| formula | case | theory | remark | result |
|---|---|---|---|---|
| bare amorphous InGaZnO4 substrate | surface Ga atom (bonded to 3 O, and to C of the adsorbate; 1.5 Å below the adsorbate-free surface's top heavy atom) beside reacted GaMe3 (split into C2H6Ga (on O) and CH3 (on Ga)), at a coverage of 0.86/nm² | HSE06 ΔSCF on r2SCAN+rVV10 geometries | its lab check passed, but had no case like this; one small patch, and a learned potential made the glass; its calibration, in a metal, may not carry over; other products may be lower | Ga 2p3/2 core-level binding energy (CLBE, from the surface's pre-adsorption vacuum level, aligned to one measured peak) 1122.41 eV |
| fluorinated β-Ga2O3(010), with 2.9 terminal F and 8.7 bridging F per nm² | - | PBEsol ΔSCF on r2SCAN+rVV10 geometries | its lab check passed, but had no case like this; the surface is metastable, as it has a lower form; its calibration, in a metal, may not carry over | BE(Ga 2p3/2) relative to E_vac for interior atoms ~5 Å beneath the surface (single-line experimental calibration) 1124.34 eV |